Simulation summary

MgO(100)/Cu₂CdSiTe₄(001)
functional: r²SCAN+rVV10
W_sep: 0.552 J/m2
shortest interfacial contact distance: 2.01 Å
interfacial dipole energy: -1.14 eV